Simulation summary

Compound, Space group, Case, Functional, Remark, Result, measured
Zn2CdO3, Cmc21, -, HSE06, -, volume 13.2 Å³ per atom, -
MoZr9Sc2N12, C2/m, -, PBEsol, -, volume 11.5 Å³ per atom, -
ZrYKO4, Pbcm, -, r2SCAN, -, net magnetic moment 0.00 μB per atom, -
Sn2SbTe, R-3m, (0001) surface plane, r2SCAN, -, adsorption energy of CO by r2SCAN -0.01 eV; adsorption energy of COOH by r2SCAN 0.42 eV; adsorption energy of CO less that of COOH by r2SCAN -0.44 eV, -
Pt7Hf6ScGe7, R3, -, r2SCAN, -, volume 19.6 Å³ per atom, -
VCuKRbSe4, F222, -, HSE06, -, theoretical band gap 1.92 eV, -
Ga4As2O9, Pbam, -, HSE06, -, net magnetic moment 0.00 μB per atom, -
Ni10KGe5, P4/mmm, -, r2SCAN, -, shear modulus 44 GPa; Young's modulus 113 GPa, -
NbMn6RuAs2, P4mm, -, r2SCAN, -, formation energy -0.29 eV per atom, -
BAs, R-3m, -, r²SCAN+rVV10, -, density 5.17 g/cm³; energy above competing phases 67 meV/atom; cohesive energy 4.74 eV/atom, BAs (F-43m): density = 5.22 g/cm³
GaInTeO6, P42nm, -, r²SCAN+rVV10, -, density 6.69 g/cm³; energy above competing phases 37 meV/atom; cohesive energy 4.47 eV/atom, -
LiGe3P3, I4/m, -, r²SCAN+rVV10, -, shear modulus 15 GPa; Young's modulus 37 GPa, -
Mo2Ra3O9, R-3m, (0001) surface plane, "band alignment (HSE06, as a correction to r²SCAN+U)", about 1.6 eV more on a face of like energy; the crystal distorts in a learned potential, barrier for holes from GaAs by HSE06 0.02 eV, -
Ag3KSe2, Fd-3m, -, r2SCAN, -, theoretical least direct gap 1.74 eV, -
CaSnTe2, R-3m, -, r²SCAN+rVV10, -, formation energy -1.07 eV per atom, -
Mo3NaSe3, P63/m, -, HSEsol, -, volume 20.6 Å³ per atom, -